At the revPBE0 level, ordered In0.5Ga0.5P0.5Sb0.25As0.25 [No. 3] shows a formation energy referenced to the P2221 phases of InGaPAs and InGaPSb of 10.26 meV atom⁻¹.